* Mg2TiSiO6 in R3: GGA-PBEsol density ρ 3.861 g cm⁻³, avg. NN distance rNN 1.858 Å, unit-cell parameter a 4.922 Å, unit-cell edge length c 13.56 Å, mean Ti–neighbor distance (6 nearest neighbors) 1.966 Å, mean Si–neighbor distance (6 nearest neighbors) 1.812 Å
* pyrite-type RuS2: GGA-PBEsol density ρ 6.317 g cm⁻³, avg. NN distance rNN 2.242 Å, unit-cell parameter a 5.580 Å, average S-site bond length (4 nearest neighbors) 2.300 Å [measured: density 6.248 g/cm³ (pyrite, 298 K, X-ray diffraction), a = 5.59 Å (laurite, natural crystal, X-ray diffraction)]
* MgO, under uniaxial strain of +1.6% in the [001] direction: GGA-PBEsol density ρ 3.558 g cm⁻³, avg. NN distance rNN 2.097 Å, shortest O–neighbor distance in the first coordination shell 2.097 Å, maximum first-shell O–neighbour separation r_max 2.139 Å, average strain perpendicular to the loading direction -0.361 % [measured: unstrained MgO (Fm-3m): density 3.58 g/cm³ (Irtran 5)]
* tetragonal ordered GaP0.5Sb0.5 in P-4m2, No. 115: GGA-PBEsol density ρ 5.044 g cm⁻³, avg. NN distance rNN 2.458 Å, unit-cell parameter a 4.077 Å, unit-cell edge length c 5.787 Å, average Ga-site bond length (4 nearest neighbors) 2.503 Å
* rhombohedral CdCSe3 in R-3c, No. 167: r²SCAN density ρ 5.084 g cm⁻³, avg. NN distance rNN 2.046 Å, unit-cell parameter a 6.359 Å, unit-cell edge length c 20.22 Å, mean first-shell distance at the Se site 1.852 Å
* Pd, biaxial ε∥ = -2%, (001) plane: GGA-PBEsol density ρ 12.27 g cm⁻³, avg. NN distance rNN 2.686 Å, shortest Pd–neighbor distance in the first coordination shell 2.686 Å, maximum first-shell Pd–neighbour separation r_max 2.756 Å, lattice strain Δd/d0 of the (001) planes 3.014 % [measured: unstrained Pd (fcc, Fm-3m): density 12.01 g/cm³]
* rock-salt NaBr, under uniaxial strain of +1% in the [001] direction: r²SCAN density ρ 3.253 g cm⁻³, avg. NN distance rNN 2.961 Å, shortest Na–neighbor distance in the first coordination shell 2.961 Å, maximum first-shell Na–neighbour separation r_max 2.996 Å, average strain perpendicular to the loading direction -0.180 % [measured: unstrained NaBr (B1, Fm-3m): density 3.202 g/cm³]
* cubic BiCs3 in Fm-3m, No. 225: r²SCAN (remark: doubtful) density ρ 4.897 g cm⁻³ [measured: density 4.92 g/cm³ (β)]